| compound | space group | case | measured | theory | result |
|---|---|---|---|---|---|
| AgKCO3 | Ibca | - | - | r2SCAN meta-GGA | G 17 GPa; Young's modulus E 45 GPa |
| AgCaAsO4 | Cmcm | - | - | r2SCANh | formation energy -1.85 eV atom⁻¹ |
| BaTe2 | I4/mcm | - | - | G0W0 from r2SCAN | theoretical Eg^G₀W₀ 1.56 eV |
| V21Li9O40 | I-4 | - | - | r2SCAN+U | average volume per atom 10.2 A^3/atom |
| Cs2Te | Pnma | - | band gap = 3.3 eV | evGW0 from r2SCAN | smallest direct gap from eigenvalue self-consistent GW0 3.66 eV |
| La3SiCl3 | I4132 | (310) surface | - | r2SCAN meta-GGA | E_vac − EF 2.42 eV |
| MoZnN2 | P6_3mc | - | - | r2SCAN meta-GGA | average volume per atom 10.5 A^3/atom |
| BiCd2O6As | Cmc2_1 | - | - | r2SCAN meta-GGA | degree of flatness of the equilibrium particle shape 1.243; area-weighted mean surface energy from the Wulff construction 0.66 J m-2 |
| Hf6Al7 | R-3m | (10-11) surface | - | r2SCAN meta-GGA | E_surf 1.94 J m-2 |
| TaKO3 | Pnma | - | TaKO3 (perovskite): band gap = 3.5 eV (indirect) | HSE06 hybrid DFT | theoretical band-gap energy 3.32 eV |
| Mn3Hf2Ge | P6_3/mmc | (0001)-oriented surface | - | r2SCAN meta-GGA | E_surf 2.39 J m-2 |
| AlBi23Ge2O40 | P1 | - | - | r2SCANh | theoretical direct band gap 3.71 eV; theoretical SOC-corrected band gap 3.40 eV; volumetric mass density 8.83 g cm⁻³; energy above the convex hull of competing phases 19 meV atom⁻¹ |
| Mn3Ru | Cmcm | (221) surface | - | r2SCAN meta-GGA | E_vac − EF 4.41 eV |
| AlInZnTe4 | I-4 | - | - | r2SCAN+rVV10 | volumetric mass density 5.28 g cm⁻³; energy above the convex hull of competing phases -1 meV atom⁻¹; energy of cohesion 3.08 eV atom⁻¹ |
| BaSiO3 | P2_1/c | - | - | r2SCAN+rVV10 | average volume per atom 15.2 A^3/atom |
| MoSc3O6 | R-3 | - | - | r2SCAN+U | G 75 GPa; Young's modulus E 197 GPa |
| EuPd3B | Pm-3m | (221) surface | - | r2SCAN+rVV10 | E_surf 1.36 J m-2 |
| Ba2SbH | P4/nmm | (001)-oriented surface | - | r2SCAN+rVV10 | semi-local DFT electron affinity (EA) 1.68 eV; ionization potential (semilocal DFT) 2.62 eV |
| Mn2GeSe4 | Pnma | (100) surface | - | r2SCAN+rVV10 | semi-local DFT electron affinity (EA) 5.07 eV; ionization potential (semilocal DFT) 5.58 eV |
| SrMgHf7O16 | P1 | no spin | - | PBE0 | theoretical band-gap energy 6.33 eV |
| WGa15Se40 | P1 | - | - | HISS | theoretical HISS band gap 1.70 eV |
| GaInMgO4 | R3m | - | - | r2SCAN meta-GGA | average volume per atom 11.6 A^3/atom |
| Ga2FeHf6 | P-62m | - | - | r2SCAN meta-GGA | G 58 GPa; Young's modulus E 150 GPa |
| SnGe4O9 | C2 | bismuth dopant on a tin site (BiSn) | - | the study of a defect in HSE06 (with r2SCAN's lattice and size correction) | donor level below the CBM (HSE06) 1.85 eV; acceptor transition level of the defect above the valence band maximum (HSE06) 3.23 eV; HSE06-calculated depth ΔE of the deepest defect level from the closer of Ec and Ev 1.85 eV |
| BiInTe3 | P21/m | interstitial O | - | the study of a defect (r2SCAN+rVV10, against HSE06's band edges) | defect formation energy at mid-gap under the most favorable growth conditions 0.96 eV; ΔEf of the interstitial (EF at mid-gap, μ of the pure element) -1.53 eV |
| KCdAs | P4/nmm | - | - | DD-RSH-CAM with spin-orbit coupling | theoretical band-gap energy 0.98 eV |
| WNb2Se2S4 | Cm | - | - | r2SCAN+D4 | average volume per atom 20.1 A^3/atom |
| AlB2-type NbB2 | P6/mmm | - | - | DFT-LDA | K0 315 GPa |
| pyrite PtN2 | - | iridium dopant on a platinum site (IrPt) | - | derived from HSE06 and from a hydrogen-like model (on r2SCAN's band mass) | energy separation between the dopant's acceptor level and the closer band edge 0.01 eV |
| TlSeS2 | P1 | - | - | r2SCAN+rVV10 | G 5 GPa; Young's modulus E 14 GPa |
| Cd2TeS | Cm | (40-1)-oriented surface | - | r2SCAN+rVV10 | E_surf 0.50 J m-2 |
| tetragonal TaNaO3 | - | - | TaNaO3 (perovskite, Pnma): band gap = 4.0 eV (powder, solid-state synthesis at 850 °C) | HSE06 hybrid DFT | theoretical band-gap energy 3.81 eV |